First-principles data

At the DD-PBE0 on HSE06 geometries level, Ga on In's site next to interstitial F in bixbyite In2O3 (Ia-3) (charge 0, spin 1/2, on the In site with 6 O at a mean 2.18 Å, about C1 symmetry, nucleus: In with 1 F at 2.14 Å and 6 O at 2.15 to 2.27 Å, 2.24 Å from the atom with the most spin) shows an indium-115 quadrupole coupling constant eQV_zz/h of -103 MHz and an integrated spin magnetization in the atom's Voronoi volume of -0.004 electrons.